{"formula": "O-modified Al(100) (6.3 O nm⁻² added to the bare surface)", "case": "recoil ejection of O from the surface, T = 0 K, cell area A = 1.27 nm², E_recoil = 11.14 eV, outward and ⊥ surface, outermost O bound to 3 substrate Al atoms, single trajectory", "xc": "r2SCAN molecular dynamics", "oxygen height increase Δh at 4.72 fs [angstrom]": 0.54, "oxygen height increase Δh at 9.95 fs [angstrom]": 1.07, "oxygen height increase Δh at 15.13 fs [angstrom]": 1.51, "oxygen height increase Δh at 22.81 fs [angstrom]": 2.04, "oxygen height increase Δh at 32.21 fs [angstrom]": 2.57, "oxygen height increase Δh at 41.24 fs [angstrom]": 3.01}
{"formula": "TiN (100) (bare starting surface, added oxygen coverage 8.4 nm⁻²)", "case": "recoil ejection of O from the surface, T = 0 K, cell area A = 0.71 nm², E_recoil = 11.04 eV, outward and ⊥ surface, outermost O bound to 2 substrate Ti atoms, single trajectory", "xc": "r2SCAN molecular dynamics", "oxygen height increase Δh at 51.16 fs [angstrom]": 3.54, "oxygen height increase Δh at 62.3 fs [angstrom]": 4.02}
{"formula": "amorphous Al₂O₃ with no surface termination", "case": "recoil ejection of O from the surface, 12.44 eV O recoil perpendicular to and away from the surface, site 0.71 Å below the outermost atom, 3 O–Al surface bonds, cell area 1.11 nm², 0 K, one run", "xc": "r2SCAN molecular dynamics", "remark": "a learned potential made the glass", "oxygen height increase Δh at 4.48 fs [angstrom]": 0.54, "oxygen height increase Δh at 9.44 fs [angstrom]": 1.07, "oxygen height increase Δh at 14.34 fs [angstrom]": 1.51, "oxygen height increase Δh at 21.62 fs [angstrom]": 2.02, "oxygen height increase Δh at 30.29 fs [angstrom]": 2.53, "oxygen height increase Δh at 40.03 fs [angstrom]": 3.02}